Simulation summary

r2SCAN gives Hf4MoGa (P4/mcc) a stiffness matrix element C33 of 181.7 GPa, a stiffness matrix element C44 of 60.49 GPa, a ν$_H$ of 0.341, a longitudinal wave speed c$_L$ in a polycrystal of 3.942 km/s, a transverse elastic wave velocity in the polycrystal of 1.935 km/s and a Debye temperature from elastic wave velocities of 238.5 K. PET-MAD-S 1.6 (machine-learned potential) predicts that Mg$_4$Zn$_3$CdS$_8$ (C2) has an E$_f$ of -1.31 eV atom⁻¹. HSE06 gives InS (Pm$\bar{3}$m) an average DOS within approximately ±0.2 eV of the Fermi level of 0.216 states/eV per atom and a mean carrier speed at the Fermi energy of 12.23 10⁵ m/s. LDA predicts that Mg$_3$PdAu$_5$Zn$_3$ (Imm2) (+0.5% uniaxial strain along [100]) has an average DOS within approximately ±0.4 eV of the Fermi level of 0.255 states/eV per atom. PBEsol predicts that YPtAlGe (Cmcm) (on the lattice of LaPtAlGe) has a mean distance to the closest neighbouring atom of 2.667 Å and an average distance from the Y site to its 14 nearest neighbors of 3.312 Å. HSE06 gives Sc$_3$Au$_2$In (P4/mmm) an average DOS within approximately ±0.2 eV of the Fermi level of 0.430 states/eV per atom. HSE06 predicts that Zr2Hf2PtSe10 (P3m1) (+1.5% uniaxial strain along [11-20], other dimensions held) has a calculated band-gap energy of 0.67 eV. r2SCAN gives Cu6SbVTe8 (P-4m2) an average DOS within approximately ±0.4 eV of the Fermi level of 0.431 states/eV per atom. r2SCAN predicts that Ge$_2$C$_3$ (R3m) (at 2 GPa) has a lattice constant a of 2.887 Å, a lattice constant c of 46.13 Å, a D$_{calc}$ of 5.424 g/cm³, a mean distance to the closest neighbouring atom of 1.782 Å and a mean radius of the first coordination shell around the germanium site of 1.910 Å. WC gives Hf$_5$MnRh$_4$ (P4/mmm) (remark: doubtful) an average DOS within approximately ±0.2 eV of the Fermi level of 0.764 states/eV per atom. r2SCAN gives TiTaRh$_5$Pt (Pmm2) (on the lattice of TiTaCo5Pt) an average DOS within approximately ±0.2 eV of the Fermi level of 0.400 states/eV per atom, a modulus of rigidity (Hill average) of 264.4 GPa, an E$_{Hill}$ of 688.1 GPa, a ν$_H$ of 0.301, a longitudinal wave speed c$_L$ in a polycrystal of 7.589 km/s and a transverse elastic wave velocity in the polycrystal of 4.045 km/s. PBEsol predicts that Ga4SbAs3 (P63mc) (on the lattice of Ga4SbP3) has an incompressibility of 95 GPa.